Computed values

Calculations on a Nb atom (bonded to 5 Cl, and to O of the surface) of intact adsorbed NbCl5 on Ru(0001), with a quarter layer of O in hcp hollows (2×2) (coverage 0.99 per nm²) with PBEsol ΔSCF on r2SCAN+rVV10 geometries (remark: not checked against measurements; less sure for a transition metal in a compound) yield a Nb 3d5/2 BE shift from Nb with 5 bonded Cl neighbors in NbCl₅ vapor (WF of the adsorbate-free surface added) of -4.12 eV.